Calculated properties

TlHg2InCl4 [P1]
functional: r²SCAN+rVV10
energy offset between the first and second valence bands: 2.15 eV

NaCaAlSi$_2$O$_7$ [P2$_1$]
functional: r2SCAN meta-GGA
energy offset between the first and second valence bands: 0.00 eV